Task: estimate the HSE06 result for Sn2ZnO2Cl2 (#12).
Answer: calculated minimum direct band gap 3.355 eV